Simulation summary

Sc10Ga3As3 (P-62m), germanium-on-gallium substitution, on 1 of 6 sublattice sites by rMS-RPBEl (remark: doubtful: it includes the strain energy of another functional's geometry) -> substitutional energy -0.77 eV
La2Pt4NiGa3 (C222), Si substituting for Ga (5-fold site), 1 in 9 by PET-OMat-S (machine-learned potential) -> substitutional energy -0.62 eV
FePd3 (P63/mmc), Ru substituting for Fe, 1 in 6 by PET-OMat-S (machine-learned potential) -> substitutional energy 1.26 eV
pyrite-type PdN2, arsenic-on-nitrogen substitution, on 1 of 32 sublattice sites by MS-PBEl (remark: doubtful: it includes the strain energy of another functional's geometry) -> substitutional energy 0.20 eV
Ba2Al3 (P-1), tin-on-aluminum substitution (site 1 of 2), on 1 of 18 sublattice sites by HSE06 -> substitutional energy -0.58 eV
BaAu2In (R-3m), strontium-on-barium substitution, on 1 of 8 sublattice sites by r2SCAN -> substitutional energy 0.10 eV
AuCoS2 (P63/mmc), iridium-on-cobalt substitution, on 1 of 8 sublattice sites by PBEsol -> substitutional energy 0.49 eV
YScTa2O8 (C2), sulfur-on-oxygen substitution (site 4 of 4), on 1 of 16 sublattice sites by HSE06 (remark: doubtful: it includes the strain energy of another functional's geometry) -> substitutional energy 4.40 eV
ordered Mg0.2Zn0.8O (Immm), cadmium-on-zinc substitution (site 1 of 2), on 1 of 20 sublattice sites by optB88-vdW (remark: doubtful: it includes the strain energy of another functional's geometry) -> substitutional energy 1.05 eV
Pb8SSe6Te (Cmmm), chlorine-on-selenium substitution (site 2 of 2), on 1 of 12 sublattice sites by r2SCAN+rVV10 -> substitutional energy -0.23 eV
CaAgAl6 (P4/mmm), Ga substituting for Al (4-fold site), 1 in 24 by SevenNet-l3i5 (machine-learned potential) -> substitutional energy -0.11 eV
ordered SnSe1.5Te0.5 (Pm), germanium-on-tin substitution (next to 5 Se and 1 Te), on 1 of 8 sublattice sites by rVV10 (remark: doubtful: it relaxed to a cell whose proportions differ from the given one's by over 8%) -> substitutional energy 0.76 eV
Y4ZnGa3 (Pmm2), Li substituting for Ga (site 3 of 3), 1 in 12 by r2SCAN+SOC (remark: doubtful: it includes the strain energy of another functional's geometry) -> substitutional energy 2.04 eV
HfTi4Mo3Si8 (Pmm2), carbon-on-silicon substitution (site 2 of 4), on 1 of 16 sublattice sites by r2SCAN -> substitutional energy 0.74 eV
Fe13Ge3 (Pm-3m), antimony-on-germanium substitution, on 1 of 6 sublattice sites by PET-OMat-S (machine-learned potential) -> substitutional energy 0.85 eV
ScIn2AlN4 (P2/m), Zn substituting for Al, 1 in 4 by SevenNet-0 (machine-learned potential) -> substitutional energy 1.76 eV
theta-CuGa2, zinc-on-copper substitution, on 1 of 8 sublattice sites by OFR2 (remark: doubtful: it includes the strain energy of another functional's geometry) -> substitutional energy 0.52 eV
Ge5Si (P31m), aluminum-on-silicon substitution, on 1 of 6 sublattice sites by MACE-MPA-0 (machine-learned potential) -> substitutional energy 0.13 eV
Mo2V2S5Se3 (Pm), niobium-on-vanadium substitution (next to 1 S and 5 Se), on 1 of 4 sublattice sites by LDA (remark: doubtful: it includes the strain energy of another functional's geometry) -> substitutional energy -0.29 eV
Sc5SeS4 (R-3m), Cl substituting for Se, 1 in 4 by r2SCAN+SOC (remark: doubtful: it includes the strain energy of another functional's geometry) -> substitutional energy 0.77 eV
Pb8S7Se (Cmmm), I substituting for S (site 2 of 3), 1 in 14 by LAK (remark: doubtful: it includes the strain energy of another functional's geometry) -> substitutional energy 1.11 eV
LaInAl (P31m), tin-on-indium substitution, on 1 of 9 sublattice sites by PBEsol -> substitutional energy -0.34 eV
GeSi2 (P-3m1), phosphorus-on-germanium substitution (next to 4 Ge), on 1 of 16 sublattice sites by OFR2 (remark: doubtful: it includes the strain energy of another functional's geometry) -> substitutional energy 0.40 eV
TiV2Co9 (P4/mmm), niobium-on-vanadium substitution, on 1 of 8 sublattice sites by r2SCAN -> substitutional energy 0.22 eV
Sc2In3AlN6 (P31m), arsenic-on-nitrogen substitution (next to 3 In and 1 Sc), on 1 of 18 sublattice sites by r2SCAN -> substitutional energy 2.05 eV
BaIrP (P213), carbon-on-phosphorus substitution, on 1 of 16 sublattice sites by HSE06 -> substitutional energy 3.98 eV
Sc2SbTe (R-3m), Mo substituting for Sc, 1 in 14 by r2SCAN+SOC (remark: doubtful: it includes the strain energy of another functional's geometry) -> substitutional energy 4.02 eV
wolframite-type InNbO4, mercury-on-indium substitution, on 1 of 4 sublattice sites by LDA (remark: doubtful: it includes the strain energy of another functional's geometry) -> substitutional energy 4.10 eV
ordered Si0.5Ge0.25Sn0.25 (R3m), antimony-on-tin substitution (site 1 of 2), on 1 of 8 sublattice sites by HSE06 -> substitutional energy 0.75 eV
Pd5AuAs (P4/mmm), indium-on-palladium substitution (11-fold site), on 1 of 20 sublattice sites by HSE06 -> substitutional energy -0.26 eV
Nb4BSi (P4/mcc), vanadium-on-niobium substitution, on 1 of 16 sublattice sites by MS1 (remark: doubtful: it includes the strain energy of another functional's geometry) -> substitutional energy 0.35 eV
ScZr9In2 (P4/mmm), Mg substituting for In, 1 in 8 by PBEsol -> substitutional energy 1.17 eV